First-principles data

| Compound | Space group | Case | Theory | Remark | Result |
|---|---|---|---|---|---|
| a-GaZnO (Ga:Zn = 5:1) | - | Ga atom (bonded to 4 O at 1.84 to 1.97 Å), sample 2, generated by quenching, no defect introduced | r2SCAN with semicore states | such values missed their lab check; a learned potential made the glass; the sign means little, as η is near 1 | C_Q(⁷¹Ga) -22.7 MHz |
| CdS | P6_3mc, No. 186 | (0001) intrinsic stacking fault of type I2 with an Li interstitial, net charge +1 e | PBEsol on r2SCAN geometries | not checked against measurements | minimum segregation energy over sites in the planar fault, for the side of the polar fault on which the defect has the lower energy, negative if bound to the fault -0.149 eV |